{"formula": "zinc-blende ZnO", "xc": "DFT-PBEsol", "calculated Eg [eV]": 0.60, "measured": "band gap 3.27 eV (zinc blende)"}
{"formula": "ZnHgO2", "sg": "C2/c", "case": "-4.5% biaxial strain in the (001) plane, other dimensions held", "xc": "DFT-PBEsol", "remark": "without LO-TO splitting", "highest phonon wavenumber at q = 0 (without LO–TO splitting) [1/cm]": 696}
{"formula": "tetragonal HfTiSi", "sg": "P4/nmm, #129", "case": "+0.8% uniaxial strain along [110]", "xc": "DFT-r2SCAN", "lowest optical phonon frequency at Γ (imaginary shown as negative) [1/cm]": 107.1}
{"formula": "Cu2Ag", "sg": "Fd-3m", "case": "on the lattice of Cu2In", "xc": "DFT-PBEsol", "EPC constant λ": 0.292, "electron MFP at 300 K [nm]": 15.37}
{"formula": "α-AgAlO2", "xc": "DFT-HSE06", "unit-cell parameter a [Å]": 2.889, "lattice parameter c [Å]": 18.33, "crystal density [g/cc]": 6.273, "average nearest-neighbor distance ⟨dNN⟩ [Å]": 1.966, "mean separation ⟨d⟩ between silver and its 2 closest neighbors [Å]": 2.102, "measured": "a = 2.89, c = 18.27 Å"}
{"formula": "tetragonal TiSnO4", "sg": "I-4m2, #119", "xc": "HSE06+BSE", "lowest direct exciton binding energy [eV]": 0.777, "refractive index n at 589 nm with electron-hole interaction": 2.292}
{"formula": "rhombohedral Ti2WC2", "sg": "R3m, #160", "xc": "PET-OMat-S (machine-learned potential)", "elastic stiffness c44 [GPa]": 114.3, "Poisson's ratio νH in the Hill approximation": 0.261, "longitudinal sound speed in the polycrystalline material [km/s]": 6.815, "transverse acoustic velocity vT in polycrystalline form [km/s]": 3.877, "θD from elastic constants [K]": 565.1}
{"formula": "Ba2MgRh", "sg": "R3m", "xc": "DFT-PBEsol", "(ρλ)_c [10⁻¹⁶ Ω m²]": 21.93}
{"formula": "rhombohedral Ti2Cu3Ga", "sg": "R-3m, #166", "case": "on the lattice of Sc2Cu3Ga", "xc": "DFT-r2SCAN", "remark": "doubtful", "maximum local spin moment [Bohr magnetons]": 1.297}
{"formula": "orthorhombic In2TlAl2Sb5", "sg": "Imm2, #44", "case": "at 1.5 GPa", "xc": "DFT-r2SCAN", "lowest optical phonon frequency at Γ (imaginary shown as negative) [1/cm]": 22.98}
{"formula": "CaPtAs2O8", "sg": "C2/m", "xc": "DFT-PBEsol", "ΔEf [eV per atom]": -1.44}
{"formula": "rhombohedral Hf2W3Mn", "sg": "R-3m, #166", "xc": "DFT-PBEsol", "bulk modulus K [GPa]": 231}
{"formula": "trigonal LiZrSe2", "sg": "P-3m1, #164", "case": "+1.5% uniaxial strain along [0001]", "xc": "HSEsol", "density of states within about 0.2 eV of the Fermi energy [states/eV per atom]": 0.343, "average electron speed at the Fermi level [10⁵ m/s]": 6.078, "strain energy per atom [meV/atom]": 1.253, "longitudinal stress in uniaxial tension (+) or compression (−) [GPa]": 1.294}
{"formula": "Sr4Ir4TlCdSi2", "sg": "I4mm", "xc": "DFT-r2SCAN", "remark": "without LO-TO splitting", "highest phonon wavenumber at q = 0 (without LO–TO splitting) [1/cm]": 383}
{"formula": "orthorhombic Zr2MnCo6Sn3", "sg": "Immm, #71", "xc": "DFT-PBEsol", "net spin moment [Bohr magnetons per atom]": 0.75}
{"formula": "CsY2TlSe4", "sg": "P-6m2", "xc": "SCAN", "ΔEf [eV per atom]": -1.79}